{"formula": "Zn4SSeTe2", "sg": "Amm2", "xc": "LDA", "m_e* [mₑ]": 0.11}
{"formula": "LaYSbTe", "sg": "R3m", "xc": "rev-vdW-DF2", "V/N [Å^3/atom]": 32.0}
{"formula": "K2SiH6", "sg": "P-3m1", "xc": "LDA", "m_e* [mₑ]": 0.42}
{"formula": "Al6As5Sb", "sg": "P-4m2", "xc": "TM", "remark": "doubtful", "orientationally averaged effective hole mass (harmonic average) [mₑ]": 0.300}
{"formula": "PdNb2S4Se2", "sg": "C2/m", "case": "under uniaxial strain of -1% in the [010] direction", "xc": "rVV10", "calculated electronic band gap [eV]": 0.00}
{"formula": "Y4AgAl3", "sg": "I4/mmm", "xc": "r2SCAN", "ΔH_f [eV/atom]": -0.43}
{"formula": "La2Ag4ZnIn3", "sg": "Amm2", "xc": "r2SCAN", "remark": "doubtful: the cell and its end members may not have kept one structure", "energy of mixing ΔE_mix (reference states: LaAg2Zn2 and LaAg2In2, both in space group I4/mmm) [meV atom⁻¹]": 1.045}
{"formula": "LiC2S2", "sg": "C2/m", "xc": "vdW-DF3-opt1", "calculated electronic band gap [eV]": 0.64}